We ran r2SCAN meta-GGA on a Lu-on-La substitution (LuLa) in LaRh$_2$Ti$_2$ in I4/mmm (1 in 5) and found that its DOS within ~0.4 eV of E$_F$ is 0.872 states/eV per atom.
We ran r²SCAN+rVV10 on a neutral Sr self-interstitial ($\mathrm{Sr_{i}}$) in Cr$_2$FeO$_8$Sr in P$\bar{3}$m1 (36-atom cell, from the pure elements) (remark: doubtful: it includes the strain energy of another functional's geometry) and found that its formation enthalpy is -5.36 eV.